With PET-OMat-S (machine-learned potential), we obtain for Mn on the Cr site in hexagonal NbMo2CrN4 (#187) (substitution level 1/4) a substitutional energy of 0.72 eV.

Calculations on Mn on the Mg site in cubic MgNi2Ga (#225) (substitution level 1/8) with SevenNet-l3i5 (machine-learned potential) yield a substitutional energy of 0.19 eV.